Simulation summary

When N on O's site next to Ti on Hf's site in HfO2 (Pca21) (charge 0, spin 1/2, on the O site with 3 Hf at a mean 2.10 Å, about C1 symmetry, nucleus: O with 3 Hf at 2.04 to 2.15 Å, 2.86 Å from the atom with the most spin) is calculated with r²SCAN on HSE06 geometries (remark: this charge is never the stable one; the electron may be partly the host's own; in a test radical the isotropic part was over 25% off the all-electron value), the isotropic ¹⁷O hyperfine coupling a is -7.63 MHz and the axial ¹⁷O hyperfine coupling b (A∥ = a + 2b) is -3.32 MHz. We ran HSE06 on Ga<sub>Al</sub>-Si<sub>Al</sub> in θ-Al<sub>2</sub>O<sub>3</sub> (C2/m) (charge 0, spin 1/2, on the Al site with 4 O at a mean 1.77 Å and the Al site with 4 O at a mean 1.77 Å, about C1 symmetry, nucleus: O with 1 Si at 1.66 Å, 1 Al at 1.80 Å and 1 Ga at 1.95 Å, 1.66 Å from the atom with the most spin) (remark: this charge is never the stable one) and found that its isotropic ¹⁷O hyperfine coupling a is -210 MHz, its axial ¹⁷O hyperfine coupling b (A∥ = a + 2b) is -20.6 MHz, its quadrupole coupling eQVzz/h of ¹⁷O is 4.24 MHz, its field-gradient asymmetry η is 0.55, its net spin on the atom (in its Voronoi cell) is 0.134 electrons and its net s spin on the atom (in its PAW sphere) is 0.022 electrons.